At the r²SCAN+rVV10 level, regular gallium-oxygen bond near the interface of amorphous Al2O3 on amorphous InGaZnO4 (2.3 Å into the amorphous InGaZnO4 from interface 1, total charge 0, reaction: among the atoms of Ga-O + H2, a step that breaks Ga-O, In-O, In-O, In-O, Zn-O, Zn-O, Zn-O, O-Al and H-H and forms In-O, In-O, Zn-O, Zn-H, Zn-O, O-H and O-Al) (remark: one path at one site in one model; a more direct path may be much lower; may include a change elsewhere in the stack; not checked against measurements) shows a forward reaction barrier of 1.01 eV and a reverse barrier of 0.31 eV. According to r²SCAN+rVV10, a Si dangling bond (backed by two Si and one Ge, a model of the Pb1 centre) near the interface of SiO2/Si0.75Ge0.25(001) strained to Si (1.0 Å into the Si0.75Ge0.25 from interface 1, total charge 0, reaction: Si• + HF → Si-F + H) (remark: one path at one site in one model; a route with other bond changes is lower; an end point may not be fully relaxed; more than one step, with one saddle converged; the path dips below its start; not checked against measurements) has a forward reaction barrier of 1.76 eV. According to HISS, a near-interface Ge dangling-bond defect (three Ge–Ge back bonds) in the nitrided GeO2/Ge(001) stack (0.9 Å into the Ge from interface 1, total charge 0, reaction: Ge• + H2 → Ge-H + H) (remark: one path at one site in one model; the released atom ends up bonded, not free; not checked against measurements) has a forward reaction barrier of 1.14 eV. At the r²SCAN+rVV10 level, a C₃≡Si• centre near the nitrided SiO2/4H-SiC interfaces on the polar faces (0.7 Å into the 4H-SiC from interface 1, the Si face, (0001), of 4H-SiC against nitrided SiO2, total charge 0, reaction: Si• + H2O → Si-OH + H) (remark: one path at one site in one model; the bonds that change differ from those named; not checked against measurements) shows a forward reaction barrier of 0.78 eV, a reverse barrier of 0.79 eV and a ΔE = E_final − E_initial of -0.01 eV. At the hybrid DFT (HSE06) level, a Si dangling bond (backed by three N) near the interface of Si3N4 on the polar faces of GaN (5.1 Å into the amorphous Si3N4 from interface 2, the N face, (000-1), of GaN against Si3N4, total charge 0, reaction: Si• + NH3 → Si-NH2 + H) (remark: one path at one site in one model; the bonds that change differ from those named; the released atom ends up bonded, not free; a carrier stays in the bands, so the reacting atoms have another charge; not checked against measurements) shows a forward reaction barrier of 0.77 eV, a reverse barrier of 0.75 eV and a ΔE = E_final − E_initial of 0.02 eV. At the hybrid DFT (HSE06) level, an O vacancy near the interface of monoclinic HfO2(001) on amorphous SiO2 (2.2 Å into the amorphous SiO2 from interface 1, total charge +1, reaction: among the atoms of Si-H-Si, a step that breaks Hf-O, Hf-O, Si-O, Si-O and Si-H and forms Si-Si and O-H) (remark: one path at one site in one model; a more direct path may be much lower; may include a change elsewhere in the stack; not checked against measurements) shows a forward reaction barrier of 3.48 eV. At the HISS level, an O vacancy near the interface of Si4O5N2 on Si(001) (1.9 Å into the amorphous Si4O5N2 from interface 1, total charge 0, reaction: Si-Si + H2 → Si-H + H-Si) (remark: one path at one site in one model; not checked against measurements) shows a forward reaction barrier of 2.00 eV, a reverse barrier of 2.36 eV and a ΔE = E_final − E_initial of -0.36 eV. According to r²SCAN+rVV10, regular zinc-oxygen bond near the interface of amorphous HfO2 on amorphous In3GaZn2O8 (0.4 Å into the amorphous HfO2 from interface 2, total charge 0, reaction: Zn-O + H2 → Zn-H + H-O) (remark: one path at one site in one model; the bonds that change differ from those named; not checked against measurements) has a forward reaction barrier of 0.85 eV, a reverse barrier of 0.79 eV and a ΔE = E_final − E_initial of 0.06 eV. At the hybrid DFT (HSE06) level, an O vacancy near the interface of amorphous Al2O3 on amorphous In3GaZn2O8 (5.1 Å into the amorphous Al2O3 from interface 2, total charge +1, reaction: H in the O vacancy → the vacancy + H on a nearby anion) (remark: one path at one site in one model; not checked against measurements) shows a forward reaction barrier of 2.20 eV, a reverse barrier of 0.78 eV and a ΔE = E_final − E_initial of 1.41 eV. At the DFT (r2SCAN) level, a regular Si-N bond near the interface of nitrided SiO2 on Si(001) (1.5 Å into the amorphous SiO2 from interface 1, total charge 0, reaction: Si-N + HF → Si-F + H-N) (remark: one path at one site in one model; may include a change elsewhere in the stack; not checked against measurements) shows a forward reaction barrier of 0.63 eV, a reverse barrier of 1.31 eV and a ΔE = E_final − E_initial of -0.68 eV. At the hybrid DFT (HSE06) level, oxygen vacancy near the Al2O3/Al0.25Ga0.75N(0001) interface (4.8 Å into the amorphous Al2O3 from interface 1, the Ga face, (0001), of Al0.25Ga0.75N against Al2O3, total charge +1, reaction: H in the O vacancy → the vacancy + H on a nearby anion) (remark: one path at one site in one model; not checked against measurements) shows a forward reaction barrier of 2.39 eV, a reverse barrier of 0.74 eV and a ΔE = E_final − E_initial of 1.64 eV. At the hybrid DFT (HSE06) level, regular aluminum-oxygen bond near the interface of amorphous Al2O3 on amorphous InGaZn4O7 (2.9 Å into the amorphous Al2O3 from interface 1, total charge 0, reaction: Al-O + H2O → Al-OH + H-O) (remark: one path at one site in one model; the bonds that change differ from those named; more than one step, with one saddle converged; not checked against measurements) shows a forward reaction barrier of 1.17 eV and a reverse barrier of 0.79 eV. At the HISS level, a pristine Si–O bond near the a-SiO2/a-InGaZnO4 interface (structural model 2) (2.1 Å into the amorphous SiO2 from interface 1, total charge 0, reaction: Si-O + H2 → Si-H + H-O) (remark: one path at one site in one model; may include a change elsewhere in the stack; the reactants have a lower arrangement; not checked against measurements) shows a forward reaction barrier of 2.59 eV and a ΔE = E_final − E_initial of 1.69 eV. According to DFT (r2SCAN), a threefold-coordinated Ge atom with one dangling bond and three Ge neighbours, near the interface between Al2O3 and Ge(001) (0.6 Å into the Ge from interface 2, the lower (001) face of Ge against Al2O3, total charge +1, reaction: Ge-H + H in a bond of the channel → bare Ge + H2) (remark: one path at one site in one model; an end point may not be fully relaxed; more than one step, with one saddle converged; the path dips below its start; the reactants have a lower arrangement; not checked against measurements) has a forward reaction barrier of 0.72 eV. According to RPBE, an O vacancy near the interface of amorphous Al2O3 on amorphous SiO2 (6.1 Å into the amorphous SiO2 from interface 1, total charge 0, reaction: among the atoms of Si-Si + H2, a step that breaks H-H and forms Si-H and Si-H) (remark: one path at one site in one model; a more direct path may be much lower; may include a change elsewhere in the stack; not checked against measurements) has a forward reaction barrier of 1.22 eV and a reverse barrier of 3.77 eV. At the hybrid DFT (HSE06) level, a regular O atom near the interface of amorphous Al2O3 on β-Ga2O3(-201) (3.4 Å into the amorphous Al2O3 from interface 2, total charge +1, reaction: O-H → H on another O, sought towards the channel's middle) (remark: one path at one site in one model; not checked against measurements) shows a forward reaction barrier of 0.57 eV. According to RPBE, a regular Si-O bond near the interface of SiO2 on Si0.5Ge0.5(001) strained to Si (0.6 Å into the Si0.5Ge0.5 from interface 1, total charge 0, reaction: Si-O + H2 → Si-H + H-O) (remark: one path at one site in one model; the reactants have a lower arrangement; not checked against measurements) has a forward reaction barrier of 2.20 eV and a ΔE = E_final − E_initial of 1.58 eV. At the RPBE level, a regular Si-O bond near the interface of HfO2/SiO2 on Si(001) (1.7 Å into the amorphous SiO2 from interface 1, the upper (001) face of Si against SiO2, total charge 0, reaction: among the atoms of Si-O + H2O, a step that breaks Hf-O and O-H and forms O-H and Si-O) (remark: one path at one site in one model; a more direct path may be much lower; not checked against measurements) shows a forward reaction barrier of 2.79 eV and a reverse barrier of 0.46 eV. According to hybrid DFT (HSE06), a Ga DB backed by three N atoms near the GaN(0001)/Al2SiO5 interface (0.9 Å into the GaN from interface 1, the Ga face, (0001), of GaN against Al2SiO5, total charge 0, reaction: Ga• + H2 → Ga-H + H) (remark: one path at one site in one model; the released atom ends up bonded, not free; not checked against measurements) has a forward reaction barrier of 0.60 eV. At the hybrid DFT (HSE06) level, a near-interface N dangling bond with three Ga back bonds for SiO2 on polar-oriented GaN (1.0 Å into the GaN from interface 2, the N face, (000-1), of GaN against SiO2, total charge 0, reaction: N• + H2 → N-H + H) (remark: one path at one site in one model; the reactants have a lower arrangement; not checked against measurements) shows a forward reaction barrier of 0.39 eV. According to r²SCAN+rVV10, a Si dangling bond with two Ge back bonds and one Si back bond near the interface between a HfO2/SiO2 stack and Si0.75Ge0.25(001) strained to the Si lattice constant (0.6 Å into the Si0.75Ge0.25 from interface 4, the lower (001) face of Si0.75Ge0.25 against SiO2, total charge 0, reaction: Si-H + NH3 → Si-NH2 + H2) (remark: one path at one site in one model; the bonds that change differ from those named; an end point may not be fully relaxed; more than one step, with one saddle converged; not checked against measurements) has a forward reaction barrier of 1.06 eV. At the r²SCAN+rVV10 level, an S vacancy near the interface of amorphous HfO2 on one-layer WS2 (1.5 Å into the monolayer WS2 from interface 1, total charge 0, reaction: the S vacancy + H2 → 2 H on its cations) (remark: one path at one site in one model; not checked against measurements) shows a forward reaction barrier of 0.62 eV, a reverse barrier of 1.12 eV and a ΔE = E_final − E_initial of -0.50 eV. According to RPBE, a Ga DB (As_2O back-bonded) near Al2O3/GaAs(001) with Ga termination (0.8 Å into the GaAs from interface 1, the upper cation-terminated (001) face of GaAs against Al2O3, total charge 0, reaction: Ga• + H2O → Ga-OH + H) (remark: one path at one site in one model; the released atom ends up bonded, not free; an end point may not be fully relaxed; the path dips below its start; not checked against measurements) has a forward reaction barrier of 0.44 eV. According to HSE06+D3(BJ), an O vacancy near the interface of amorphous HfO2 on one-layer WSe2 (2.0 Å into the amorphous HfO2 from interface 1, total charge +2, reaction: H in the O vacancy + H on a nearby anion → the vacancy + H2) (remark: one path at one site in one model; an end point may not be fully relaxed; the reactants have a lower arrangement; not checked against measurements) has a forward reaction barrier of 1.00 eV and a ΔE = E_final − E_initial of 0.74 eV.